DFT results

Q: What does DD-PBE0 on HSE06 geometries give for Rh on Si's site in 4H-SiC in P63mc (4H polytype, charge -2, spin 3/2, on the hexagonal site of Si, about C3v symmetry, nucleus: Si with 4 C at 1.82 to 1.90 Å, 3.07 Å from the atom with the most spin, mean of 6 alike)?
A: The N↑ − N↓ in the atom's Voronoi cell is 0.039 electrons.

Task: estimate the LDA on r²SCAN+rVV10 geometries result for a slab model of the orthorhombic Pca21 ZrO$_{2}$ (111) surface (free-standing, 6 cation layers) (polar axis c, 1×2 cell, with 2 × (OH⁻ added on the positive face and H⁺ added on the negative face), doped with 1 Si for Zr per 92 Å² cell, dopants in the outermost cation layer at the polarization's negative face) (remark: not checked against measurements).
Answer: dissolution energy of SiO2 (α-cristobalite) with formation of monoclinic ZrO$_{2}$ 0.694 eV per Si

Task: estimate the rev-vdW-DF2//r²SCAN+rVV10 result for the reaction Cl* + H* → HCl(g) (recombinative desorption) at two bonded surface atoms (In-Cl and As-H) on otherwise unpassivated InAs(110) surface (1.57 nm² cell) (remark: r2SCAN+rVV10 missed its lab check on barriers).
Answer: E$_{a}$ 1.15 eV and ΔE‡_rev (adsorbed products) 0.36 eV

Q: What does HSE06 give for near-interface C interstitial in the nitrided SiO$_{2}$/4H-SiC(11$\bar{2}$0) stack (0.1 Å into the amorphous SiO2 from interface 2, bonded to 1 H + 1 N + 1 Si at charge +2, bonded to 1 O + 2 Si at charge -2) (remark: one site in one model; the defect moves or rebonds away from this site)?
A: The net spin magnetic moment in charge state +1 is 1 Bohr magnetons, the nearest-neighbor distance of the C atom, to H, charge state +1 is 1.098 Å, the IAO charge on the carbon atom (q = +1) is -0.41 e and the largest atomic Hirshfeld spin population, on C, charge state +1 is 0.29 Bohr magnetons.

Q: What does DD-RSH-CAM give for a Cd dopant on a Ge site in Ge$_{4}$Se$_{3}$S in P$\bar{1}$ (an ordered alloy, on the 2i site with 1 S + 2 Se neighbours at a mean 2.53 Å)?
A: The shortest Cd–S separation, defect charge 0 is 2.57 Å, the off-centre displacement of the Cd atom at charge 0 is 0.05 Å, the shortest Cd–S separation, defect charge -2 is 2.72 Å and the off-centre displacement of the Cd atom at charge -2 is 0.29 Å.

Q: What does PBEsol ΔSCF on r²SCAN+rVV10 geometries give for a Hf atom (in C8H26HfN4; bonded to 4 N, and to 2 O of the surface) of reacted Hf(NMe2)4 (turned into C8H26HfN4 (with H2 from the slab, on O)) on hydroxylated monoclinic ZrO$_{2}$(001) surface (7.5 bridging OH/nm²) (coverage 0.93 per nm²) (remark: its lab check passed, but had no case like this; its calibration, in a metal, may not carry over; other products may be lower; less sure for a transition metal in a compound)?
A: The Hf 4f7/2 BE (vs. E$_{vac}$ of the adsorbate-free surface, one-point calibration to experiment) is 20.48 eV.

Task: estimate the rev-vdW-DF2 result for CH3CH2O adsorbed on Mo(110) precovered with 5.3 I per nm² (1.12 nm² cell) (remark: the layer rearranges into a higher form than its reference, and a lower one may exist).
Answer: minimum bond length from adsorbed-species oxygen to surface molybdenum 2.11 Å, internal C-H bond length of the adsorbate 1.10 Å, internal C-C bond length of the adsorbate 1.50 Å and internal C-O bond length of the adsorbate 1.46 Å

Q: What does r²SCAN+rVV10 give for Hf$_{0.5}$Zr$_{0.5}$O$_{2}$ in the tetragonal P42/nmc structure with Pr replacing 12.5% of the cations, charge-balanced by vacancies on 3.12% of the O sites (stress-free, one quasi-random Hf14Zr14Pr4O62 cell) (remark: not checked against measurements; the tetragonal cell is distorted, and is tetragonal only on average)?
A: The ε$_{∞}$ (mean) is 4.85.

Q: What does PBE0-D3(BJ) on r²SCAN+rVV10 geometries give for the reaction As-As + HF → As-F + H-As of one molecule with one As-As bond in amorphous As2Se3 (mean over 3 typical bonds) (remark: barely checked against measurements; a learned potential made the glass; probably about 0.2 eV too low, to judge by coupled cluster on molecules; at some sites a higher saddle may lie on the way)?
A: The energy of the transition state with respect to the separated reactants (free molecule and glass) is 1.66 eV and the transition-state energy above the molecule's lowest state beside the bond is 1.86 eV.

Q: What does r2SCAN give for Pt interstitial migration in Ti$_{2}$AlN in P6$_{3}$/mmc (remark: not checked against measurements)?
A: The migration barrier within the (001) plane is 0.29 eV and the highest saddle-point energy along the Pt diffusion path relative to bulk Pt is 0.43 eV.

Task: estimate the transition-state theory on rev-vdW-DF2//r²SCAN+rVV10 result for the etch step (*O)2Si(OH)2 + HF(g) → (*O)SiF(OH)2 + *OH (HF breaking the Si-O back bond) on amorphous SiO$_{2}$ surface bearing 4.1 OH per square nanometre (at a site where one Si atom starts bonded to O at 1.60, O at 1.63, O at 1.64, O at 1.64 Å, 1.45 nm² cell) (remark: r2SCAN+rVV10 missed its lab check on barriers; one patch of a glass that a learned potential made; one site of one small amorphous model; the surface is metastable, as it has a lower form).
Answer: log10 of the rate constant (s⁻¹) from the adsorbed state at 25 °C -7.2, log10 of the rate constant (s⁻¹) from the adsorbed state at 250 °C 1.2 and log10 of the rate constant (s⁻¹) from the adsorbed state at 600 °C 5.7

Task: estimate the r²SCAN on HSE06 geometries result for a Ti–F defect pair ($\mathrm{Ti_{Hf}}$–$\mathrm{F_{O}}$) in HfZrO$_{4}$ in Pc (polar orthorhombic phase, Hf and Zr in alternate (001) planes, charge 0, spin 1/2, on the O site with 2 Hf and 1 Zr at a mean 2.11 Å, about C1 symmetry, nucleus: Zr with 7 O at 2.04 to 2.25 Å, 3.35 Å from the atom with the most spin).
Answer: N↑ − N↓ in the atom's Voronoi cell 0.006 electrons

Q: What does LAK on r²SCAN geometries give for a Zn atom (bonded to 4 O; 2.38 Å from the defect) at an O vacancy holding two H (charge +2; as one H on metal and a hydroxyl; the missing O was bonded to 2 Ga and 1 Zn; nearest metals Ga at 1.8 Å, Zn at 2.2 Å, Ga at 2.9 Å, Zn at 3.1 Å and Ga at 3.2 Å) in amorphous Ga-Zn-O with Ga:Zn = 1:1 (remark: such values missed their lab check; a learned potential made the glass)?
A: The ⁶⁷Zn NMR quadrupolar coupling parameter C_Q is 17.8 MHz.

Task: estimate the r2SCAN result for an O atom (bonded to 2 Ga and 1 Zn; 3.75 Å from the defect) at interstitial H (charge -1; as a hydroxyl; nearest metals Zn at 2.4 Å, Zn at 2.4 Å, Ga at 2.6 Å, In at 2.7 Å and Ga at 3.0 Å) in amorphous In-Ga-Zn oxide (In:Ga:Zn = 1:3:6) (remark: not checked against measurements; a learned potential made the glass; metals trap two of the electrons, and in HSE06 such forms are almost never as stable as charge +1; includes a lasting rearrangement of the glass; without the cell's charged background, about 0.2 eV higher per unit of positive charge; with the core hole its sign may differ).
Answer: ΔE$_{B}$(O 1s, initial state) with respect to the pristine-film O average 0.04 eV and initial-state O 1s core-level shift (CLS) from the same atom's binding energy in the pristine structure -0.03 eV

Q: What does LAK on r²SCAN geometries give for an O atom (bonded to 1 In, 1 Ga and 2 Zn at 1.86 to 2.34 Å) in amorphous In-Ga-Zn oxide (In:Ga:Zn = 1:2:1) (defect-free, quenched sample 6) (remark: such values missed their lab check; a learned potential made the glass)?
A: The electric quadrupole coupling constant C_Q of the O-17 nucleus is 2.10 MHz.

Q: What does HSE06 give for a Pt interstitial in wurtzite GaN (charge +1, spin 1/2, about C1 symmetry, nucleus: Ga with 4 N at 1.90 to 1.95 Å, 3.6 Å from the atom with the most spin) (remark: the isotropic part lacks core polarization)?
A: The ⁶⁹Ga A-tensor eigenvalue of least magnitude is -27.0 MHz, the gallium-69 hyperfine parameter along the principal axis of second-strongest coupling is -30.9 MHz and the largest-magnitude principal value of the ⁶⁹Ga hyperfine tensor is -32.4 MHz.